DFT results

Calculations on SnMg3Li2P4 (I-42m) with DFT (r2SCAN) yield a shear modulus of 35 GPa and a Young's modulus of 87 GPa.